Computed values

We ran r2SCAN on rhombohedral ScAu4Zn2Al (space group R-3m) and found that its permittivity at 633 nm (ε1) is -12 and its permittivity at 633 nm (ε2) is 16.

We ran r2SCAN on ZrMoGe (space group Pnma) and found that its permittivity at 633 nm (ε1) is 7.5 and its permittivity at 633 nm (ε2) is 23.

When monoclinic Mg2Pt3Zn2 (space group C2/m) is calculated with r2SCAN, the permittivity at 633 nm (ε1) is -11 and the permittivity at 633 nm (ε2) is 15.

We ran r2SCAN on rhombohedral Cu3Zn2Al2 (space group R-3m) and found that its permittivity at 633 nm (ε1) is -4.0 and its permittivity at 633 nm (ε2) is 9.4.

When Pd8Zn (space group I4/mmm) is calculated with r2SCAN, the permittivity at 633 nm (ε1) is -15 and the permittivity at 633 nm (ε2) is 19.

When cubic Fr2NaHgF6 (space group Fm-3m) is calculated with r2SCAN, the permittivity at 633 nm (ε1) is 2.8 and the permittivity at 633 nm (ε2) is 0.93.

When NiAs-type ScTe (space group P63/mmc) is calculated with r2SCAN+rVV10, the permittivity at 633 nm (ε1) is 0.57 and the permittivity at 633 nm (ε2) is 4.5.

When tetragonal Y4ScZn5 (space group P4/mmm) is calculated with r2SCAN, the permittivity at 633 nm (ε1) is 3.2 and the permittivity at 633 nm (ε2) is 18.

When MgIr2O6 (space group P42/mnm) is calculated with r2SCAN, the permittivity at 633 nm (ε1) is -0.37 and the permittivity at 633 nm (ε2) is 4.2.

When monoclinic BaPd3P2 (space group C2/m) is calculated with r2SCAN, the permittivity at 633 nm (ε1) is -4.4 and the permittivity at 633 nm (ε2) is 11.

When monoclinic BaZn3Al3 (space group P21/m) is calculated with r2SCAN, the permittivity at 633 nm (ε1) is -9.3 and the permittivity at 633 nm (ε2) is 29.

When tetragonal MgGa6 (space group P4/mmm) is calculated with r2SCAN, the permittivity at 633 nm (ε1) is -46 and the permittivity at 633 nm (ε2) is 37.

We ran r2SCAN on hexagonal La2Co2Te (space group P63/mmc) and found that its permittivity at 633 nm (ε1) is 8.0 and its permittivity at 633 nm (ε2) is 15.

When tetragonal La4CuAu2Sb8 (space group I-42m) is calculated with r2SCAN+rVV10, the permittivity at 633 nm (ε1) is 6.7 and the permittivity at 633 nm (ε2) is 13.

We ran r2SCAN on YIr4B4 (space group P42/n) and found that its permittivity at 633 nm (ε1) is 12 and its permittivity at 633 nm (ε2) is 18.

When tetragonal Sr2ZrRh4Sb3 (space group P-4m2) is calculated with r2SCAN, the permittivity at 633 nm (ε1) is 3.6 and the permittivity at 633 nm (ε2) is 11.

We ran r2SCAN on tetragonal CaSc4Au5 (space group P4/mmm) and found that its permittivity at 633 nm (ε1) is -3.5 and its permittivity at 633 nm (ε2) is 6.2.

We ran r2SCAN on LaNiAgP2 (space group P4/nmm) and found that its permittivity at 633 nm (ε1) is 6.4 and its permittivity at 633 nm (ε2) is 13.

When CaCu2Ga (space group R-3m) is calculated with r2SCAN, the permittivity at 633 nm (ε1) is -9.6 and the permittivity at 633 nm (ε2) is 5.8.

When orthorhombic YZn4Si2 (space group Cmmm) is calculated with r2SCAN, the permittivity at 633 nm (ε1) is -6.7 and the permittivity at 633 nm (ε2) is 28.

When monoclinic ScPd2Al2 (space group C2/m) is calculated with r2SCAN, the permittivity at 633 nm (ε1) is 0.86 and the permittivity at 633 nm (ε2) is 18.

When Sc2MgPd4Ga (space group P4/mmm) is calculated with r2SCAN, the permittivity at 633 nm (ε1) is -2.8 and the permittivity at 633 nm (ε2) is 6.5.

When tetragonal Ba2ZnIn3Al4 (space group P-4m2) is calculated with r2SCAN, the permittivity at 633 nm (ε1) is 2.6 and the permittivity at 633 nm (ε2) is 30.

When SbTe (space group Imm2) is calculated with r2SCAN+rVV10, the permittivity at 633 nm (ε1) is -5.5 and the permittivity at 633 nm (ε2) is 24.